DFT results

r²SCAN molecular dynamics run on bare GaAs(110) + 1.5 Cl/nm², recoil ejection of AsCl from the surface, AsCl launched as a whole with 6.19 eV along the outward normal, its As having 3 bonds to surface Ga and lying 1.99 Å below the outermost atom, 1.35 nm² surface cell, T = 0 K, single trajectory finished: sum of the sphere-projected local magnetic moments on the AsCl at 201.25 fs = 0.86 Bohr magnetons, sum of the sphere-projected local magnetic moments on the AsCl at 277.16 fs = 0.95 Bohr magnetons